Simulation summary

Compound; Space group; System; Method; Remark; Result
Mo6AlGe; Pm-3; -; HISS; -; density of states N(E) averaged over approximately EF ± 0.2 eV 0.424 states/eV per atom
YAu5; F-43m, cubic; -; r²SCAN; -; density of states N(E) averaged over approximately EF ± 0.2 eV 0.525 states/eV per atom
Ir3Mg; Cmmm, orthorhombic; -; LDA (VWN); -; "density of states N(E) averaged over approximately EF ± 0.2 eV 0.789 states/eV per atom; average Fermi velocity 4.911 10⁵ m/s"
MnCu2Ga; P4/mmm, tetragonal; -; r²SCAN; not the ground state; "density of states N(E) averaged over approximately EF ± 0.2 eV 0.518 states/eV per atom; average Fermi velocity 5.896 10⁵ m/s; spin polarization around the Fermi energy -35.78 %; largest local magnetic moment (spin contribution) 3.790 μB"
CaAg2GaGe; I4mm, tetragonal; lattice parameters set to SrAg2GaGe values; LDA+U; -; density of states N(E) averaged over approximately EF ± 0.2 eV 0.404 states/eV per atom
Ta3W5; Im-3m, cubic; -; WC; -; density of states N(E) averaged over approximately EF ± 0.2 eV 0.488 states/eV per atom
2H-Au; -; -; HSE06; -; "density of states N(E) averaged over approximately EF ± 0.2 eV 0.247 states/eV per atom; average Fermi velocity 15.53 10⁵ m/s"
YSc2InN; P4/mmm, tetragonal; -; r²SCAN; -; density of states N(E) averaged over approximately EF ± 0.2 eV 0.473 states/eV per atom
Sc2CuSi2; P4/mbm; on the lattice of Sc2AgSi2; r²SCAN; -; density of states N(E) averaged over approximately EF ± 0.2 eV 0.483 states/eV per atom
In3P2; R-3m, rhombohedral; lattice parameters set to In3As2 values; PBEsol; -; density of states N(E) averaged over approximately EF ± 0.2 eV 0.318 states/eV per atom
AgPdSn2; P4/mmm; -; r²SCAN+SOC; -; "density of states N(E) averaged over approximately EF ± 0.2 eV 0.381 states/eV per atom; average Fermi velocity 7.931 10⁵ m/s"
Ag4SnSb; P4/mmm; -; rev-vdW-DF2; -; density of states N(E) averaged over approximately EF ± 0.2 eV 0.350 states/eV per atom
WV2C2; R-3m, rhombohedral; -; PBEsol; -; "density of states N(E) averaged over approximately EF ± 0.2 eV 0.720 states/eV per atom; VRH shear modulus G 142.4 GPa; VRH-averaged elastic modulus E 362.8 GPa; elastic stiffness coefficient c11 507.3 GPa; elastic stiffness coefficient c12 127.5 GPa; elastic stiffness coefficient c13 174.9 GPa"
SbTe; I4/mmm, tetragonal; -; HSEsol; -; "density of states N(E) averaged over approximately EF ± 0.2 eV 0.311 states/eV per atom; average Fermi velocity 13.40 10⁵ m/s"
In2Au3Sb5; R3m, rhombohedral; lattice parameters set to In2Ga3Sb5 values; LDA; -; density of states N(E) averaged over approximately EF ± 0.2 eV 0.611 states/eV per atom
RhPd; P-6m2, hexagonal; lattice parameters set to PtPd values; r²SCAN; doubtful: the cells may be in different spin or electronic states, so their differences needn't come from the stated change; "density of states N(E) averaged over approximately EF ± 0.2 eV 1.051 states/eV per atom; average Fermi velocity 4.170 10⁵ m/s; direction-averaged Drude plasma frequency 6.882 eV; ωp (basal plane) 7.085 eV; ħω_p,c 6.455 eV; mean ρ0 × λ over crystal directions 6.350 10⁻¹⁶ Ω m²"
CaCuC2; Amm2, orthorhombic; -; PBEsol; -; "density of states N(E) averaged over approximately EF ± 0.2 eV 0.300 states/eV per atom; average Fermi velocity 4.514 10⁵ m/s; VRH shear modulus G 69.05 GPa; VRH-averaged elastic modulus E 168.9 GPa; direction-averaged Drude plasma frequency 3.784 eV; mean ρ0 × λ over crystal directions 17.11 10⁻¹⁶ Ω m²"
Pd3AgCu2; P4/mmm; -; HISS+SOC; -; density of states N(E) averaged over approximately EF ± 0.2 eV 0.177 states/eV per atom
LaRhIn5; P4/mmm, tetragonal; -; r²SCAN; -; density of states N(E) averaged over approximately EF ± 0.2 eV 0.323 states/eV per atom
AlNb2C2; Immm, orthorhombic; -; HSE06; -; density of states N(E) averaged over approximately EF ± 0.2 eV 0.348 states/eV per atom
La3P2S; P-3m1; -; HSE12s; -; density of states N(E) averaged over approximately EF ± 0.2 eV 0.262 states/eV per atom
RuCo2Ag; P3m1; -; LDA; -; "density of states N(E) averaged over approximately EF ± 0.2 eV 0.975 states/eV per atom; average Fermi velocity 3.112 10⁵ m/s; spin polarization around the Fermi energy -6.18 %; largest local magnetic moment (spin contribution) 1.744 μB"
BaLaTe2; R-3m, rhombohedral; under biaxial strain of +1% in the (0001) plane; HSE06; -; "density of states N(E) averaged over approximately EF ± 0.2 eV 0.431 states/eV per atom; average Fermi velocity 6.001 10⁵ m/s; strain-induced change in total energy 1.410 meV/atom; mean in-plane stress σ∥ (positive = tensile) 0.550 GPa"
omega-Ti; -; uniaxially strained by -1.5% along [0001]; LDA; -; "density of states N(E) averaged over approximately EF ± 0.2 eV 1.037 states/eV per atom; average Fermi velocity 2.144 10⁵ m/s; strain-induced change in total energy 2.820 meV/atom; uniaxial tensile stress (negative in compression) -3.671 GPa"